Simulation summary

According to mBEEF, SnPtO4 (Cmmm) (under biaxial strain of -0.75% in the (100) plane) has a volume of 11.4 A^3/atom. According to rev-vdW-DF2, ordered NbPtSe2.5Te1.5 (P3m1) has a volume of 23.5 A^3/atom.